First-principles data

When the (101) surface of Rb2VF2Br4 in I4/mmm (11.6 Å film) is calculated with DFT (PBEsol), the ionization energy is 5.61 eV.

When the (10-11) Ni2PtCo2 surface in R-3m, no. 166 (8.9 Å thick) is calculated with DFT-LDA, the work function is 4.98 eV.